Computed values

clean β-Si₃N₄(0001) surface, N atom (in C6H18N3Si; bonded to 2 C and Si, and to Si of the surface; N-C 1.49 Å, N-Si 2.09 Å, N-surface Si 1.80 Å) of reacted SiH(NMe2)3 (split into C6H18N3Si (on N and Si) and H (on N)), areal coverage of 0.67 per square nanometer | HSE06 ΔSCF on r2SCAN+rVV10 geometries (remark: its lab check passed, but had no case like this; the surface is metastable, as it has a lower form; other products may be lower) | N 1s core ionization energy (relative to the vacuum level of the surface with no adsorbate, calibrated using one experimental peak) 405.01 eV | nitrogen 1s core-electron binding energy shift (ΔCEBE) from the same level in the substrate 2.35 eV
bare, unpassivated (1̄11) surface of the monoclinic polymorph of HfO₂, N atom (in C6H4N3; bonded to C and N, and to Hf of the surface) of reacted benzotriazole (split into C6H4N3 (on Hf) and H (on O)), areal coverage of 0.76 per square nanometer | PBEsol ΔSCF on r2SCAN+rVV10 geometries (remark: its lab check passed, but had no case like this; other products may be lower) | N 1s core ionization energy (relative to the vacuum level of the surface with no adsorbate, calibrated using one experimental peak) 404.53 eV